Compound; Space group; Functional; Result
Cu2MgSiSe3S; Cm; HSE06; calculated VBM–CBM gap 2.27 eV
CaPdZn; Pnma; r2SCAN; average volume per atom 19.9 A^3/atom
CeCr2B6; Immm; r2SCAN; net magnetization 0.00 Bohr magnetons per atom
Hf2CuGa3; Cm; r²SCAN+rVV10; "shear modulus 75 GPa; E 191 GPa"